N in place of O close to the boundary between an amorphous Al2O3 film and the underlying bixbyite-structure In2O3(001), depth into In2O3 (bixbyite) from interface 1: 0.1 Å; TASK (remark: one site in one model; a metastable level in HSE06; includes a wider rearrangement of the stack; the same calculation in HSE06 missed its lab check); transition level above valence band of bixbyite In2O3 (+2/+1) 1.14 eV; transition level above valence band of bixbyite In2O3 (+1/0) 0.13 eV